When aqueous-phase H₂O₂ oxidation of the Si-H bond in SiH₂F-H (3 additional explicit water molecules, 1 M etchant, stepwise oxidation) is calculated with ωB97M-V/SMD//B3LYP-D4 (remark: this method missed its lab check), the gas-phase ΔEel part of the activation Gibbs energy at 25 °C is 74.7 kJ/mol, the implicit solvation contribution to the free energy barrier at 25 °C is -19.1 kJ/mol, the ΔZPE term of the free-energy barrier ΔG‡ at 25 °C is 1.3 kJ/mol, the thermal enthalpy term in the activation free energy at 25 °C is -1.1 kJ/mol and the contribution of the entropy of activation to ΔG‡ at 25 °C (−TΔS‡) is 45.4 kJ/mol.
When a neutral C atom on Si's site in clean Si(001)-2×1, strained by +1.5% in its plane (calculated in a cell of 2.44 square nanometers) is calculated with rev-vdW-DF2//r²SCAN+rVV10 (remark: r2SCAN+rVV10 missed its lab check), the segregation energy from the ninth atomic layer to the sixth atomic layer (negative if favourable) is -0.05 eV.
When gaseous GaMe(NCO)⁺ (singlet, cation of: (isocyanato)(methyl)gallium) is calculated with ωB97X-D3(BJ), the Hirshfeld charge of the gallium atom is 0.95 e, the Hirshfeld charge of the methyl ligand is 0.13 e and the Hirshfeld charge on the isocyanato ligand is -0.08 e.
When the electron-induced dipolar dissociation of gaseous CuCl(PH₃) into Cl⁻ and Cu(PH₃)⁺ is calculated with ωB97M-V//ωB97X-D3(BJ) (remark: not checked against measurements), the thermochemical reaction threshold ΔE(0 K) is 7.15 eV.